compound; space group; functional; volume-normalised absorption cross-section of a small spherical particle in water over 400–700 nm [μm²/μm³]; volume-normalised absorption cross-section of a small spherical particle in water over 700–1350 nm [μm²/μm³]
YIrSi; Pnma, #62; r²SCAN; 12; 5.5
Y8CP3Te4; R-3m; r2SCAN+rVV10; 11; 10
V₂SiC; P6₃/mmc, #194; r²SCAN; 13; 3.6
Y₄Ni₄Ga; C2/m, #12; r²SCAN; 18; 5.8